Computed values

| formula | space group | case | method | remark | result |
|---|---|---|---|---|---|
| oxygen-vacancy–hydrogen complex near the interface of m-HfO2(001) grown on a-SiO2 | - | 2.0 angstroms inside the SiO2 (amorphous) from interface 1 | HSE06 | one site in one model; a nearby site is lower; a lower state of another sort isn't counted; includes a wider rearrangement of the stack; not checked against measurements | binding energy (positive if bound) relative to a free H atom (charge 0 before and after) 1.82 eV; binding energy (positive if bound) relative to a free H atom (Fermi level at the CBM of monoclinic HfO2) 3.86 eV |
| In-Ga-Zn oxide (amorphous, 1:1:2 metal atomic ratio) | - | H atom (of a hydroxyl; nearest O at 0.989 and 1.68 Å; its O has Zn at 1.99 Å (which has 4 O), Zn at 2.14 Å (5 O), In at 2.26 Å (5 O)) at interstitial H (charge -1; as a hydroxyl; nearest metals Zn at 2.5 Å, Zn at 2.6 Å, Zn at 2.6 Å, Zn at 2.6 Å and In at 2.7 Å) | LAK on r²SCAN geometries | such values missed their lab check, which had only other elements; a learned potential made the glass; it may ionize in a larger cell; metals trap two of the electrons, and in HSE06 such forms are almost never as stable as charge +1; includes a lasting rearrangement of the glass | quadrupole coupling C_Q of ²H 0.213 MHz; field-gradient asymmetry η 0.04 |
| a shorted capacitor of polar (Pca21) HfO2 (001) between C-ended TaC(111) electrodes | - | 8 cation planes thick, rock-salt TaC strained to fit the film, single domain, polarization counted from cubic fluorite | r²SCAN+rVV10 | the same calculation in HSE06 missed its lab check; an electrode reconstructed; an interface reacted | hole barrier (interface that the polarization points toward) 1.62 eV |
| zinc at the Σ9 (114)[1-10] symmetric tilt grain boundary in bcc tungsten | - | ground-state solute position, one solute per 0.85 nm² of boundary | r²SCAN | - | shortest Zn-W distance from the solute 2.60 Å; Bader charge of the Zn solute -0.38 e; Voronoi volume of the Zn solute 15.1 Å³ |
| hydroxylated monoclinic ZrO2(-111) surface (4.5 bridging OH/nm²) | - | surface Zr atom (bonded to 6 O, and to O of the adsorbate; 1.3 Å below the adsorbate-free surface's top heavy atom) beside the adsorbed product of the step O-Hf(NEtMe)3* + H2O → O-Hf(NEtMe)2(OH)* + HNEtMe (earlier: Hf(NEtMe)4 binds at O-H and loses NEtMe as HNEtMe), adsorbate coverage of 0.75 per nm² | r²SCAN on r²SCAN+rVV10 geometries | the product may have lower forms; less sure, as electrons probably drifted into a level that the hole pulls down | Bader charge of Zr (with the core hole, counting its charge) 2.72 e |
| Mo(110), with half a layer of O in threefold hollows (2×1), then modified (added Cl: 7.2 per nm²) | - | recoil ejection of Cl from the surface, outermost surface Cl, 3-fold coordinated to Mo, one run after a 3.317 eV kick straight out along the normal, lateral cell area 1.12 nm², 0 K | r²SCAN molecular dynamics | the fragment may still share charge with the slab where its flight was stopped | kinetic energy of the Cl along the normal (at 13.99 fs) 2.72 eV; kinetic energy of the Cl along the normal (at 26.3 fs) 2.06 eV; kinetic energy of the Cl along the normal (at 43.5 fs) 1.40 eV; kinetic energy of the Cl along the normal (at 64.5 fs) 0.95 eV; kinetic energy of the Cl along the normal (at 85.5 fs) 0.75 eV |
| ferroelectric orthorhombic HfO2 | - | Sc(Hf)–Ti(Hf) complex, charge 0, spin 1/2, about C1 symmetry, nucleus: Hf with 7 O at 2.03 to 2.26 Å, 4.65 Å from the atom with the most spin | HSE06 | a lower, rearranged state exists; the electron may be partly the host's own | net spin on the atom (in its Voronoi cell) 0.001 electrons |
| pristine Pt(111) | - | C atom (bonded to H and 2 C, and to Pt of the surface) of intact adsorbed hexafluoroacetylacetone (enol), adsorbate coverage of 0.94 per nm² | RPBE ΔSCF on r²SCAN+rVV10 geometries | not checked against measurements | core-level C 1s binding-energy shift (relative to C bonded to H and 2 C in gaseous Hhfac, after adding the adsorbate-free surface's work function) -1.75 eV |
| initially bare Al(110), then modified (added Cl: 1.1 per nm²) | - | recoil ejection of Cl from the surface, kick along the outward normal to the Cl atom, which has 1 Cl-Al bond to the surface and is outermost, 0.90 nm² cell at 0 K, one trajectory after a recoil of 4.867 eV | r²SCAN molecular dynamics | the fragment may still share charge with the slab where its flight was stopped | magnetic moment within the Cl's atomic spheres (at 10.24 fs) 0.00 μB; magnetic moment within the Cl's atomic spheres (at 22.39 fs) 0.00 μB; magnetic moment within the Cl's atomic spheres (at 36.6 fs) 0.00 μB; magnetic moment within the Cl's atomic spheres (at 50.4 fs) 0.00 μB; magnetic moment within the Cl's atomic spheres (at 69.62 fs) 0.00 μB; magnetic moment within the Cl's atomic spheres (at 91.81 fs) 0.30 μB |
| c-BN | - | Zr(B), charge state q = 0, spin S = 1/2, defect density 1×10²⁰ cm⁻³ | HSE06 (partly with r²SCAN force constants) + T-matrix and Boltzmann transport | the same calculation in r2SCAN missed its lab check; leaves out scattering by the defect's spin or reorientation; from a small supercell, whose images affect the defect strongly; the force constants are rough | reduction of the lattice thermal conductivity at 300 K 70 %; added thermal resistivity at 300 K 2.6 m K/kW |
| rhombohedral TaLiO3 | R3c | LiNbO3-type, equibiaxial tensile strain in the (11-20) plane, relaxed along the plane normal | RPBE | the structure may change to another form before the highest stress; past the first instability in r2SCAN | mean in-plane true stress (at 8.2% biaxial strain) 9.58 GPa; mean in-plane true stress (at 8.5% biaxial strain) 9.56 GPa; mean in-plane true stress (at 9% biaxial strain) 9.71 GPa; mean in-plane true stress (at 10% biaxial strain) 10.1 GPa; mean in-plane true stress (at 12% biaxial strain) 11.0 GPa; mean in-plane true stress (at 12.9% biaxial strain) 11.3 GPa |
| AlH2(EtCp) adsorbed on Al-terminated Ni2Al3(10-11) | - | - | rev-vdW-DF2 | an adsorbate's ring lies on the surface, and has nearly left its metal | longest Al-H bond length within the adsorbate 1.74 Å |